Calculated properties

formula  symmetry  case  functional  remark  Zr 3d core-level shift relative to the perfect crystal [eV]
ordered Hf0.5Zr0.5O2  Pc  C_O–C_O center, polar orthorhombic phase, Hf and Zr in alternate (001) planes, charge 0, on the O site with 2 Hf at 2.12 to 2.24 Å and 2 Zr at 2.15 to 2.26 Å and the O site with 2 Hf at 2.13 to 2.25 Å and 2 Zr at 2.13 to 2.26 Å, atom: Zr with 5 O at 2.05 to 2.28 Å and 2 C at 2.18 to 2.19 Å, 2.2 Å from the defect  PBEsol ΔSCF on r2SCAN geometries  such values missed their lab check, which had only other elements; less sure, as charge may have moved towards the hole  -1.56